compound  space group  system  theory  remark  result
HfO2  Pca21  La on Hf's site next to a vacancy of O  HSE06  shallow levels aren't counted  highest stable charge state q_max 2 e; lowest stable charge state -3 e
MoCr2MnAl2(100)  P4mm  outermost layer MoCrAl, subsurface CrMnAl and, on the other side, outermost layer CrMnAl, subsurface MoCrAl  r²SCAN  -  mean specific surface energy 2.15 J/m2; average tensile surface stress (τ11 + τ22)/2 1.5 N/m